Calculated properties

the gas-phase dissociation Si(nPr)Cl2⁻ → SiCl2⁻ + nPr by ωB97M-V//ωB97X-D3(BJ) (remark: not checked against measurements) → dissociation energy at 0 K 3.01 eV
gas-phase dissociation Mo(OEt)⁺ → Mo⁺ + OEt by ωB97M-V//ωB97X-D3(BJ) (remark: not checked against measurements; a structure keeps a stray imaginary mode) → dissociation energy at 0 K 2.89 eV
fragmentation pathway [WHF$_4$]⁺ → WF$_4$ + [H]⁺ (gas phase) by ωB97M-V//ωB97X-D3(BJ) (remark: not checked against measurements) → dissociation energy at 0 K 6.68 eV
gas-phase bond cleavage in AlHF$_2$⁻ yielding AlHF + F⁻ by ωB97M-V//ωB97X-D3(BJ) (remark: not checked against measurements) → dissociation energy at 0 K 3.85 eV
the gas-phase dissociation VO(OMe)⁻ → V(OMe)⁻ + O by ωB97M-V//ωB97X-D3(BJ) (remark: not checked against measurements) → dissociation energy at 0 K 6.84 eV
the gas-phase dissociation InCl2(NC4H8)⁺ → InCl(NC4H8) + Cl⁺, ligand: pyrrolidino by ωB97M-V//ωB97X-D3(BJ) (remark: not checked against measurements; the ion is at best metastable) → dissociation energy at 0 K 8.91 eV
gas-phase dissociation ZnMe(CH2tBu)⁺ → Zn(CH2tBu) + CH3⁺ by ωB97M-V//ωB97X-D3(BJ) (remark: not checked against measurements) → dissociation energy at 0 K 4.56 eV
O atom loss from gas-phase PbOCl₂⁻ to give PbCl₂⁻ by ωB97M-V//ωB97X-D3(BJ) (remark: not checked against measurements) → dissociation energy at 0 K 3.11 eV
gas-phase dissociation GeEtCl2⁻ → GeCl2 + C2H5⁻ by ωB97M-V//ωB97X-D3(BJ) (remark: not checked against measurements) → dissociation energy at 0 K 4.23 eV
the gas-phase dissociation ZnCl(NEtMe)⁻ → ZnCl⁻ + NEtMe by ωB97M-V//ωB97X-D3(BJ) (remark: not checked against measurements) → dissociation energy at 0 K 1.22 eV
gas-phase dissociation MoOCl(NMe2)⁻ → MoO(NMe2)⁻ + Cl by ωB97M-V//ωB97X-D3(BJ) (remark: not checked against measurements) → dissociation energy at 0 K 5.08 eV
gas-phase dissociation Mo(NtBu)2(NH2)⁺ → Mo(NtBu)2 + NH2⁺ by ωB97M-V//ωB97X-D3(BJ) (remark: not checked against measurements; a ground state's spin is unsure) → dissociation energy at 0 K 8.47 eV
the gas-phase dissociation PH2(OtBu)⁺ → PH(OtBu)⁺ + H by ωB97M-V//ωB97X-D3(BJ) (remark: not checked against measurements) → dissociation energy at 0 K 2.12 eV
gas-phase dissociation Zr(vinyl)4⁻ → Zr(vinyl)3⁻ (rearranged) + C2H3 by ωB97M-V//ωB97X-D3(BJ) (remark: not checked against measurements; a ground state's spin is unsure) → dissociation energy at 0 K 3.43 eV
gas-phase dissociation Al(OiPr)3⁺ → Al(OiPr)2⁺ (rearranged) + OiPr by ωB97M-V//ωB97X-D3(BJ) (remark: not checked against measurements) → dissociation energy at 0 K 2.30 eV
gas-phase bond cleavage in GaH$_2$Cl⁻ yielding GaHCl + H⁻ by ωB97M-V//ωB97X-D3(BJ) (remark: not checked against measurements) → dissociation energy at 0 K 3.24 eV
gas-phase dissociation BCl2(NMe3)⁺ → BCl(NMe3) + Cl⁺ by ωB97M-V//ωB97X-D3(BJ) (remark: not checked against measurements) → dissociation energy at 0 K 12.26 eV
fragmentation pathway [SiHF$_2$Cl]⁺ → SiF$_2$Cl + [H]⁺ (gas phase) by ωB97M-V//ωB97X-D3(BJ) (remark: not checked against measurements) → dissociation energy at 0 K 5.45 eV
the gas-phase dissociation SiH2(PMe3)⁻ (in loosely held pieces) → SiH(PMe3)⁻ + H by ωB97M-V//ωB97X-D3(BJ) (remark: not checked against measurements; the ion is at best metastable; a dipole-bound anion wouldn't show in this basis) → dissociation energy at 0 K 2.46 eV
the gas-phase dissociation MoO(Me-amd)⁺ → MoO + Me-amd⁺ (rearranged), Me-amd: N,N'-dimethylacetamidinato by ωB97M-V//ωB97X-D3(BJ) (remark: not checked against measurements) → dissociation energy at 0 K 6.55 eV
gas-phase dissociation LaCl2(SMe)⁻ → LaCl2⁻ + SMe by ωB97M-V//ωB97X-D3(BJ) (remark: not checked against measurements) → dissociation energy at 0 K 3.71 eV
gas-phase dissociation SbH2(NMe2)⁻ → SbH(NMe2)⁻ + H by ωB97M-V//ωB97X-D3(BJ) (remark: not checked against measurements; the ion is at best metastable) → dissociation energy at 0 K 1.26 eV
gas-phase dissociation ZnMe(OiPr)⁻ → Zn(OiPr)⁻ + CH3 by ωB97M-V//ωB97X-D3(BJ) (remark: not checked against measurements; the ion is at best metastable) → dissociation energy at 0 K 1.31 eV
ZrI⁺ → Zr⁺ + I in the gas phase by ωB97M-V//ωB97X-D3(BJ) (remark: not checked against measurements; includes a large, rough spin-orbit shift; an atom's spin-orbit lowering may be too small) → dissociation energy at 0 K 3.22 eV